Calculated properties

formula & space group & system & measured & functional & remark & result \\
\hline
(100)-oriented YRh2Ga2 surface & No. 129 & film thickness 4.2 Å & - & LDA & - & work function 4.13 eV \\
V2Te3 & No. 12 & 2D sheet, 1L & - & HSE06+D3(BJ) & doubtful: it includes the strain energy of another functional's geometry & heat of formation -0.20 eV atom⁻¹ \\
V2Ru3Fe3 & R3m & W substituting for V (14-fold site), 1 in 8 & - & r²SCAN & doubtful & density of states within about 0.4 eV of the Fermi energy 0.542 states/eV per atom; spin polarization near the Fermi level -20.82 %; total spin moment per cell 37.88 μ_B; largest local magnetic moment (spin contribution) 3.185 μ_B \\
KIBr2 & R-3m & (10-10) surface, 9.1 Å film & - & N12 & - & CBM depth below vacuum 4.05 eV \\
TaW3GeSi7 & No. 99 & - & - & PBEsol & - & B_0 217 GPa \\
Zr6NiGe2 & No. 189 & - & - & LDA & - & density of states within about 0.4 eV of the Fermi energy 1.088 states/eV per atom \\
BaGeAs2 & I-42d & - & - & r²SCAN & - & D_calc 5.242 g/cc; average nearest-neighbour interatomic distance 2.659 Å; lattice parameter a 7.476 Å; unit-cell edge length c 8.157 Å; avg. distance from As to its 2 NNs 2.437 Å \\
SrMg2Bi2 & P-1 & Ca substituting for Sr, 1 in 5 & - & r²SCAN+SOC & doubtful: it includes the strain energy of another functional's geometry & ΔE_sub 0.47 eV \\
(11-20)-oriented Ag2PbMnCl6 surface & No. 148 & film thickness 13.3 Å & - & r²SCAN & doubtful: the result may have an error that comes from the set-up or the analysis & largest local magnetic moment (spin contribution) 4.540 μ_B \\
CoSb2O3Br2 & P-1 & - & - & HISS & not the ground state & net magnetization 0.38 μ_B/atom \\
(100)-oriented CaPdAuGa2 surface & No. 129 & film thickness 8.4 Å & - & MS0 & doubtful & density of states within about 0.2 eV of the Fermi energy 0.624 states/eV per atom \\
(001)-oriented TaPt surface & No. 51 & film thickness 5.0 Å & - & HSE06 & - & work function 4.16 eV \\
YTlSeTe & No. 187 & - & - & HSE06 & - & lattice parameter a 4.286 Å; unit-cell edge length c 16.05 Å; D_calc 6.499 g/cc; average nearest-neighbour interatomic distance 3.070 Å; shortest nearest-neighbor distance 2.898 Å \\
(110)-oriented ordered Hf0.5Ti1.5Ga surface & No. 26 & film thickness 9.5 Å & - & MS-B86bl & - & calculated band gap E_g 0.00 eV \\
Ba3W2O9 & No. 167 & sodium dopant on a barium site, 1 of 6 replaced & - & DD-RSH-CAM & doubtful & calculated widest band gap in the vicinity of the Fermi level 4.438 eV \\
Hf5ZrN5 & No. 12 & neutral vacancy on the hafnium sublattice (site 1 of 3), simulation box of 44 atoms & - & r²SCAN & - & density of states within about 0.4 eV of the Fermi energy 0.307 states/eV per atom \\
MoRu & C2 & (100) surface, 3.5 Å film & - & r²SCAN & - & density of states within about 0.2 eV of the Fermi energy 1.091 states/eV per atom \\
ZrAgZn2 & No. 225 & - & - & PET-OMat-S (machine-learned potential) & - & B_0 102 GPa \\
AlGa3Te2SSe & No. 8 & - & - & GW (G₀W₀@PBEsol) & - & calculated band gap E_g 1.31 eV \\
Pt4CuSn & C2/m & (100) surface, 8.8 Å film & - & HSE06 & - & density of states within about 0.2 eV of the Fermi energy 0.387 states/eV per atom \\
Fr2MgSeS & No. 46 & - & - & r²SCAN & - & average volume per atom 37.2 A^3/atom \\
V4WIr5 & No. 123 & - & - & PET-MAD-S 1.6 (machine-learned potential) & - & heat of formation -0.49 eV atom⁻¹ \\
(11-20)-oriented IrRhCoCu surface & No. 156 & film thickness 4.0 Å & - & PET-OMat-S (machine-learned potential) & - & specific surface energy 2.32 J/m2 \\
RbBi2 & No. 227 & - & a = 9.601 Å (C15 Cu2Mg type) & r²SCAN & - & lattice parameter a 9.604 Å \\